* Lu3Y/HfO2: DFT (r2SCAN) (remark: a learned potential made the glass) work function of the parted electrode 3.105 eV, unrelaxed work of separation 4.218 J/m²
* interface between Cu(001) and NbB(010): r²SCAN+rVV10 work of separation 3.61 J/m², work of adhesion (at most twice the metal's surface energy) 3.61 J/m², contact angle 38 degrees, spacing 2.00 Å
* MoS2(0001) [R3m] with a FePt(101) [P4/mmm] overlayer: r²SCAN+rVV10 (remark: this method failed a lab check: work of separation) work of separation 1.22 J/m²
* YPt2/SiGe(001): r²SCAN with HSE06 band edges (remark: this method failed its lab check) electron barrier 0.64 eV, hole barrier 0.39 eV